## CdSc2S4 (R-3m)
rSCAN results
remark: doubtful
hole mass (harmonic mean over directions): 0.975 m_e

## monoclinic In2C3N6 (C2/m, No. 12)
AM05 results
remark: doubtful
hole mass (harmonic mean over directions): 2.747 m_e

## TlVF8 (Amm2), +2% uniaxial strain along [001], other dimensions held
rSCAN results
remark: doubtful
hole mass (harmonic mean over directions): 0.933 m_e

## CdSnSi2O6 (R-3)
r²SCAN+rVV10 results
hole mass (harmonic mean over directions): 0.847 m_e

## monoclinic scandium orthotantalate (P21, No. 4)
DFT-r2SCAN results
remark: doubtful
hole mass (harmonic mean over directions): 3.375 m_e

## Nb3VO10 (Pm)
DFT-r2SCAN results
hole mass (harmonic mean over directions): 2.142 m_e

## tetragonal Cs2CuAuCl2Br4 (I4/mmm, No. 139), -1% uniaxial strain along [100]
TASK results
remark: doubtful
hole mass (harmonic mean over directions): 0.386 m_e

## monoclinic C4H7I2NTe2 (Cc, No. 9)
vdW-DF3-opt2 results
hole mass (harmonic mean over directions): 3.296 m_e

## SiC (P3m1)
DFT-r2SCAN results
hole mass (harmonic mean over directions): 0.548 m_e
median energy of the optical transitions: 8.005 eV
observed: SiC (4H, P63mc): hole mass = 1 m_e (density-of-states)

## rhombohedral MgLa2GeO6 (R-3, No. 148), -3% biaxial strain in the (0001) plane
mBJ results
remark: doubtful
hole mass (harmonic mean over directions): 1.886 m_e

## Cs2MgI4 (P21/m)
DFT-PBEsol results
remark: doubtful
hole mass (harmonic mean over directions): 0.807 m_e

## monoclinic C6H8N2O2 (P21/c, No. 14), -1.2% biaxial strain in the (001) plane
r²SCAN+D4 results
hole mass (harmonic mean over directions): 2.813 m_e

## orthorhombic strontium tin titanium oxide SrSn3Ti4O12 (Amm2, No. 38), -1.5% uniaxial strain along [010]
DFT-r2SCAN results
remark: doubtful
hole mass (harmonic mean over directions): 0.893 m_e

## rhombohedral MgZn4Se2Te3 (R3m, No. 160)
DFT-r2SCAN results
hole mass (harmonic mean over directions): 0.302 m_e

## tetragonal calcium titanium oxide (I4/mcm, No. 140)
AM05 results
remark: doubtful
hole mass (harmonic mean over directions): 1.865 m_e

## trigonal W2Mo2SSe7 (P3m1, No. 156)
rev-vdW-DF2 results
hole mass (harmonic mean over directions): 1.206 m_e

## NaBiHf2O6 (C2/m)
DFT-PBEsol results
remark: doubtful
hole mass (harmonic mean over directions): 2.255 m_e

## orthorhombic C6H4IN3 (Fdd2, No. 43)
DFT (LDA) results
hole mass (harmonic mean over directions): 2.018 m_e

## SiN2 (Pa-3)
DFT-HSE06 results
remark: doubtful
hole mass (harmonic mean over directions): 0.669 m_e

## tetragonal tungstic oxide (P-421m, No. 113), -0.8% uniaxial strain along [001]
DFT-r2SCAN results
remark: doubtful
hole mass (harmonic mean over directions): 1.687 m_e

## monoclinic silver gold tin oxide AgAuSnO2 (C2/c, No. 15)
mBJ results
remark: doubtful
hole mass (harmonic mean over directions): 0.531 m_e

## triclinic C6H12N2S4 (P-1, No. 2)
rMGGAC results
remark: doubtful
hole mass (harmonic mean over directions): 4.070 m_e

## orthorhombic tungsten trisulphide (Pbcn, No. 60), at 1 GPa
rev-vdW-DF2 results
hole mass (harmonic mean over directions): 0.929 m_e

## rhombohedral Bi6TeO12 (R-3, No. 148)
DFT-r2SCAN results
hole mass (harmonic mean over directions): 1.313 m_e
shear modulus (Hill average): 26.53 GPa
Young's modulus (Hill average): 71.53 GPa
elastic constant C11: 106.4 GPa
elastic constant C12: 51.29 GPa